Simulation summary

diffusion of the pair of substitutional S and a vacancy on Al sites along the Σ5 (310)[001] symmetric tilt grain boundary in CsCl-type NiAl by DFT (PBEsol) (remark: not checked against measurements; the defect's lowest form includes an antisite, and might come apart) → defect formation energy at the boundary minus that of the same defect in bulk NiAl -1.59 eV